Simulation summary

gaseous Ir(C5Me5)(C2H4)2⁺, doublet, cation of: bis(ethylene)(pentamethylcyclopentadienyl)iridium | ωB97X-D3(BJ) | lowest Hirshfeld spin population on one ethylene ligand 0.14 | highest Hirshfeld spin population on one ethylene ligand 0.15
gaseous Ir(MeCp)(C2H4)2⁺, doublet, cation of: bis(ethylene)(methylcyclopentadienyl)iridium | ωB97X-D3(BJ) | lowest Hirshfeld spin population on one ethylene ligand 0.12 | highest Hirshfeld spin population on one ethylene ligand 0.13